Simulation summary

r2SCAN on r2SCAN+rVV10 geometries run on vacuum-separated Hf0.5Zr0.5O2 (101) slab containing 12 cation planes and constructed from the nonpolar orthorhombic structure (space group Pbcn), bare slab with cations ordered in alternating Hf and Zr planes, Miller indices for a 4.9 × 5.7 × 5.2 Å cell (remark: not checked against measurements; it may have no barrier to the lower form; only metastable) finished: surface energy per unit area (mean of both faces) = 1.59 J/m2, energy difference E − E_m (m: bulk monoclinic P21/c phase) = 446.6 meV per cation, absolute vacuum-level difference between the two surfaces = 0.07 eV
HSE06 on r2SCAN+rVV10 geometries run on freestanding HfO2 membrane with (001) faces and 6 cation layers, derived from the tetragonal P42/nmc polymorph, 3.6 × 3.6 × 5.2 Å cell setting, +3% equibiaxial strain, adsorbate-free (remark: not checked against measurements; it may have no barrier to the lower form; only metastable) finished: surface energy per unit area (mean of both faces, relative to the equally strained crystal) = 0.99 J/m2, E − E_bulk(monoclinic P21/c, unstrained) = 544.3 meV per cation, absolute vacuum-level difference between the two surfaces = 0.00 eV